VIrGe(100) surface (F-43m, cubic), terminated by Ir over VGe and, on the other side, terminated by VGe over Ir by r2SCAN -> mean surface energy 2.75 J/m², mean tensile surface stress averaged over directions 3.1 N/m
La6NiGa2 (P-62m), (0001) surface, ending in La3Ga2 over La3Ni and, on the other side, ending in La3Ni over La3Ga2 by r2SCAN -> mean surface energy 0.82 J/m², mean tensile surface stress averaged over directions 0.9 N/m
Mg2Ni3Si Laves phase(10-11) surface, terminated by Mg over Ni and, on the other side, terminated by Ni2Si over Mg by r2SCAN -> mean surface energy 1.89 J/m², mean tensile surface stress averaged over directions 1.0 N/m
AgTi4(PO4)6(111) surface (P-1, triclinic), terminated by AgO (out of AgO2) over O and, on the other side, terminated by O (out of AgO2) over O by r2SCAN -> mean surface energy 0.65 J/m², mean tensile surface stress averaged over directions 0.2 N/m
Co5Al4Ge (P4/mmm), (100) surface, ending in 5 Co over Al4Ge and, on the other side, ending in Al4Ge over 5 Co by r2SCAN -> mean surface energy 2.51 J/m², mean tensile surface stress averaged over directions 2.4 N/m
BaAs2(010) surface (Pc, monoclinic), terminated by a half layer of Ba over 2 As, Ba and As and, on the other side, terminated by a half layer of Ba over As by r2SCAN+rVV10 -> mean surface energy 0.57 J/m², mean tensile surface stress averaged over directions 0.5 N/m
Ca6InO8(111) surface (Fm-3m, cubic), terminated by 3 O over Ca3In and, on the other side, terminated by O over 3 Ca by r2SCAN -> mean surface energy 1.58 J/m², mean tensile surface stress averaged over directions -1.4 N/m
CaMgPt2Si2(10-11) surface (P-3m1, trigonal), terminated by Mg over Pt and, on the other side, terminated by Pt over Si by r2SCAN -> mean surface energy 1.21 J/m², mean tensile surface stress averaged over directions 0.7 N/m
NdAuSb(0001) surface (P6_3/mmc, hexagonal), terminated by Nd over Au and, on the other side, terminated by Au over Sb by r2SCAN -> mean surface energy 1.12 J/m², mean tensile surface stress averaged over directions 0.3 N/m
ammonium tetrafluoroaluminate(001) surface (P4_2/mbc, tetragonal), terminated by a half layer of H over a half layer of N, a half layer of H and F by r2SCAN+rVV10 -> mean surface energy 0.48 J/m², cleavage energy 59.5 meV/Å², mean tensile surface stress averaged over directions -0.3 N/m
Heusler Ru2MnSi (Fm-3m), (111) surface, ending in Ru over Si and, on the other side, ending in Mn over Ru by r2SCAN -> mean surface energy 2.73 J/m², mean tensile surface stress averaged over directions 4.1 N/m
ZnAlAsS(10-11) surface (R3m, rhombohedral), terminated by Zn over As and, on the other side, terminated by S over Al by r2SCAN -> mean surface energy 0.92 J/m², mean tensile surface stress averaged over directions -0.2 N/m